Calculated properties

[optB88-vdW//r2SCAN+rVV10] TiN(100) (clean surface), dicarbonyl(cyclopentadienyl)(ethyl)ruthenium adsorbed on a full inhibitor layer of bis(dimethylamino)dimethylsilane (bound by SiMe2(NMe2)2 → SiC4H12N* + C2H6N*; 1.1 per nm²), supercell area of 1.78 nm² (remark: not checked against measurements; its electronic state is in doubt): molecular ΔE_ads (negative for binding) = -0.95 eV
[transition-state theory on rev-vdW-DF2//r2SCAN+rVV10] bare C54 TiSi2(001) surface, HfCl4 adsorbed on a full inhibitor layer of pyridine (bound by pyridine → C5H4N* + H*; 3.8 per nm²), less one molecule per cell,, 1.57 nm² periodic slab, gas held at 10 Pa (remark: not checked against measurements; the slab has a lower form; with estimated vibrations): common logarithm of the fraction of sites occupied by the intact molecule at equilibrium at 250 °C, disregarding reactions = 0.0